DFT results

compound	symmetry	system	theory	remark	result
SrCrVO5	C2/c	-	r²SCAN+U	-	averaged Sr self-IFC 121 N/m; averaged Cr self-IFC 307 N/m; averaged V self-IFC 776 N/m; averaged O self-IFC 232 N/m
ordered Sn0.25Ge0.75Te	Pmmm	-	r²SCAN+rVV10	may be too low, without LO-TO splitting	phonon cutoff frequency 162 1/cm
ZnAlPS	R3m	conduction electrons	HSE06+SOC	-	Seebeck coefficient at 600 K and a carrier concentration of 1e+18 cm⁻³ -566 μV/K; Seebeck coefficient at 600 K and a carrier concentration of 1e+19 cm⁻³ -369 μV/K; Seebeck coefficient at 600 K and a carrier concentration of 1e+20 cm⁻³ -185 μV/K; Seebeck coefficient at 600 K and a carrier concentration of 1e+21 cm⁻³ -63 μV/K
Gd2SCl4	C2/c	-	r²SCAN and HSE06	-	largest ωLO among the polar modes 326 1/cm